DFT results

1. NaInS2 in R-3m: a photodiode's simulation (drift-diffusion, with HSE06's gap and AMSET on r2SCAN's bands) photodiode cut-off frequency 1.71 GHz, bandwidth × quantum efficiency 1.48 GHz, saturation current density J_sat 373.0 A/cm², quantum efficiency at a wavelength of 355 nm 86 %
2. Rb2PbO3 in Cmc21: a photodiode's simulation (drift-diffusion, with HSE06's gap and AMSET on r2SCAN's bands) photodiode cut-off frequency 1.04 GHz, bandwidth × quantum efficiency 1.04 GHz, saturation current density J_sat 54.8 A/cm², quantum efficiency at a wavelength of 193 nm 100 %
3. Cu2S in P43212: a photodiode's simulation (drift-diffusion, with HSE06's gap and AMSET on r2SCAN's bands) photodiode cut-off frequency 40.67 GHz, bandwidth × quantum efficiency 39.82 GHz, saturation current density J_sat 7068.2 A/cm²
4. SrP2 in P21/c: a photodiode's simulation (drift-diffusion, with HSE06's gap and carriers and r2SCAN+rVV10's spectrum) (remark: for evenly absorbed light, since the calculation absorbs none) photodiode cut-off frequency 7.55 GHz, saturation current density J_sat 3410.8 A/cm²
5. Ba3Sb2S7 in C2/c, wavelength: 200, thickness: 2000, diameter: 50, bias: 3, gap: HSE06, bands: semilocal: a photodiode's simulation (drift-diffusion, with HSE06's gap and AMSET on r2SCAN's bands) photodiode cut-off frequency 0.27 GHz, quantum efficiency at a wavelength of 200 nm 100 %, bandwidth × quantum efficiency 0.27 GHz, saturation current density J_sat 15.5 A/cm²
6. BaGa2I6 in R3: a photodiode's simulation (drift-diffusion, with HSE06's gap and AMSET on r2SCAN's bands) photodiode cut-off frequency 0.18 GHz, bandwidth × quantum efficiency 0.18 GHz, saturation current density J_sat 8.5 A/cm², quantum efficiency at a wavelength of 355 nm 100 %
7. Mg3TeO6 in R-3, wavelength: 213, thickness: 1200, diameter: 40, bias: 3, gap: G0W0, bands: semilocal: a photodiode's simulation (drift-diffusion, with G0W0's gap and AMSET on r2SCAN's bands) (remark: for evenly absorbed light, since the calculation absorbs none) photodiode cut-off frequency 1.3637 GHz, saturation current density J_sat 478.6 A/cm²
8. beta-MgMoO4 in C2/m: a photodiode's simulation (drift-diffusion, with HSE06's gap and AMSET on r2SCAN's bands) photodiode cut-off frequency 0.25 GHz, bandwidth × quantum efficiency 0.25 GHz, saturation current density J_sat 15.9 A/cm², quantum efficiency at a wavelength of 193 nm 100 %
9. KScMo2O8 in P-3m1: a photodiode's simulation (drift-diffusion, with HSE06's gap and AMSET on r2SCAN's bands) photodiode cut-off frequency 0.74 GHz, bandwidth × quantum efficiency 0.74 GHz, saturation current density J_sat 53.0 A/cm², quantum efficiency at a wavelength of 193 nm 100 %
10. CuGa2AsS2 in I-4m2: a photodiode's simulation (drift-diffusion, with HSE06's gap and AMSET on r2SCAN's bands) photodiode cut-off frequency 17.88 GHz, bandwidth × quantum efficiency 17.88 GHz, saturation current density J_sat 877.4 A/cm², quantum efficiency at a wavelength of 355 nm 100 %
11. MgInBr3 in Pnma: a photodiode's simulation (drift-diffusion, with HSE06's gap and AMSET on r2SCAN's bands) photodiode cut-off frequency 0.70 GHz, bandwidth × quantum efficiency 0.70 GHz, saturation current density J_sat 99.8 A/cm², quantum efficiency at a wavelength of 355 nm 100 %
12. Ge2WO5 in P21/c, wavelength: 248, thickness: 2000, diameter: 50, bias: 3, gap: HSE06, bands: semilocal: a photodiode's simulation (drift-diffusion, with HSE06's gap and AMSET on r2SCAN's bands) photodiode cut-off frequency 0.15 GHz, quantum efficiency at a wavelength of 248 nm 100 %, bandwidth × quantum efficiency 0.15 GHz, saturation current density J_sat 9.9 A/cm²
13. YScO3 in Pnma: a photodiode's simulation (drift-diffusion, with HSE06's gap and AMSET on r2SCAN's bands) photodiode cut-off frequency 2.23 GHz, bandwidth × quantum efficiency 1.58 GHz, saturation current density J_sat 2004.7 A/cm², quantum efficiency at a wavelength of 193 nm 71 %
14. CsSbSe2 in P21/c: a photodiode's simulation (drift-diffusion, with HSE06's gap and AMSET on r2SCAN's bands) (remark: for evenly absorbed light, since the calculation absorbs none) photodiode cut-off frequency 0.20 GHz, saturation current density J_sat 61.3 A/cm²
15. B6As in R-3m: a photodiode's simulation (drift-diffusion, with HSE06's gap and carriers and r2SCAN+rVV10's spectrum) (remark: for evenly absorbed light, since the calculation absorbs none) photodiode cut-off frequency 89.06 GHz, saturation current density J_sat 55684.9 A/cm²
16. SrYAgS3 in Cmcm, wavelength: 980, thickness: 1000, diameter: 20, bias: 1, gap: HSE06, bands: hse06: a photodiode's simulation (drift-diffusion, with HSE06's gap and carriers and r2SCAN+rVV10's spectrum) (remark: for evenly absorbed light, since the calculation absorbs none) photodiode cut-off frequency 2.21 GHz, saturation current density J_sat 844.2 A/cm²